When a freestanding sheet of Zr2NbSe6 (C2/m, no. 12) (layer number N = 1) is calculated with BEEF-vdW (remark: doubtful: it includes the strain energy of another functional's geometry), the ΔHf is -1.07 eV per atom.
We ran PBEsol on W3Mo (P4/nmm, no. 129) and found that its ΔHf is 0.00 eV per atom.